Computed values

compound  case  theory  remark  EFS relative to isolated neutral passivated site + H2O(g) [eV]
Si dangling-bond defect of the Si_2O≡Si type near the interface of SiO2 on Si(001)  1.2 Å into the Si from interface 1, total charge 0, reaction: Si-H + H2O → Si-OH + H2  r2SCAN meta-GGA  one path at one site in one model; the products have a lower arrangement; not checked against measurements  -0.27